{"compound": "HfO2", "space_group": "C2/m", "method": "DFT-HSE06", "lattice constant a [Å]": 6.052, "lattice constant b [Å]": 8.813, "lattice constant c [Å]": 5.653, "density [g/cm³]": 8.141, "mean distance to the nearest neighbour [Å]": 2.038, "β of the conventional cell [°]": 121.3, "experiment": "HfO2 (phase not stated): density 10 g/cm³"}
{"compound": "RuPdAl2", "space_group": "Cmmm, orthorhombic", "method": "DFT-r2SCAN", "lattice constant a [Å]": 4.292, "lattice constant b [Å]": 4.295, "lattice constant c [Å]": 5.927, "density [g/cm³]": 7.947, "mean distance to the nearest neighbour [Å]": 2.581, "mean distance from Al to its 14 nearest neighbours [Å]": 2.782}
{"compound": "rock-salt InSe", "space_group": "Fm-3m, cubic", "system": "hafnium atom occupying an indium lattice site, site fraction 1/16", "method": "DFT-r2SCAN", "lattice constant a [Å]": 5.888, "mean distance from the doped site to its 6 nearest neighbours [Å]": 2.703, "change in volume per atom [%]": 1.184}
{"compound": "Ti8Al2CN5", "space_group": "P-3m1, trigonal", "system": "zinc atom occupying an aluminum lattice site, 25% Zn-doped", "method": "DFT-r2SCAN", "lattice constant a [Å]": 2.994, "lattice constant c [Å]": 23.37, "mean distance from the doped site to its 12 nearest neighbours [Å]": 2.899, "change in volume per atom [%]": -0.052}